DFT results

formula & space group & case & theory & mean nearest-neighbour (NN) spacing [Å] & z_max − z_min of the slab's atomic positions [Å] & minimum nearest-neighbour distance [Å] \\
\hline
SrSnP(1 0 0) slab & P4/nmm, tetragonal & 8.6-Å-thick slab & PBEsol & 2.624 & 6.438 & 2.397 \\
GaAl4P5 & I-4 & (100) surface, 13.1 Å film & PBE & 2.340 & 12.21 & 2.299 \\
FeCo2(0 0 1) slab & Cmcm, orthorhombic & 10.2-Å-thick slab & PBEsol & 2.411 & 8.353 & 2.380 \\
GaAlAsSb & R3m & (11-20) surface, 8.4 Å film & PBE & 2.525 & 7.279 & 2.471 \\